Computed values

Calculations on SiH2Cl adsorbed on the Si-terminated Mo3Si(110) surface precovered with 8.9 Si atoms/nm² (simulation cell of 1.35 nm² in the surface plane) with rev-vdW-DF2 yield a shortest bond from adsorbate Si to surface Mo of 2.51 Å, a shortest bond from adsorbate Si to surface Si of 2.68 Å, a shortest bond from adsorbate H to surface Mo of 1.83 Å, a longest Si-H bond length within the adsorbate of 1.71 Å and a Si-Cl bond length within the adsorbate of 2.12 Å.

Calculations on SiFN(CH3)2 adsorbed on Si-terminated Mo5Si3(110) with rev-vdW-DF2 yield a shortest bond from adsorbate Si to surface Mo of 2.47 Å, a longest C-N bond length within the adsorbate of 1.46 Å, a N-Si bond length within the adsorbate of 1.72 Å and a Si-F bond length within the adsorbate of 1.63 Å.